DFT results

Crystal & Space group & Method & Intraband plasma frequency [eV] & Square root of the mean-square Fermi velocity [×10⁵ m/s] & ρ0 × λ [×10⁻¹⁶ Ω m²] & Plasma frequency along the direction where it is lowest [eV] & Largest principal value of ωp [eV] & Electrical resistivity times electron mean free path (ρ·λ) for transport along the best axis [×10⁻¹⁶ Ω m²] \\
\hline
La₅In₂Bi intermetallic & I4/mcm & r²SCAN & 1.68 & 2.07 & 39.6 & 1.47 & 2.05 & 29.3 \\
BaPtAl₄ intermetallic & Pmma & r²SCAN & 3.00 & 5.81 & 32.8 & 2.39 & 3.69 & 21.4 \\